Computed values

r²SCAN predicts that Ni3Si [Pm-3m] has an energy of formation of -0.44 eV per atom. Experimentally, it has a formation enthalpy of -149 kJ/mol (298 K).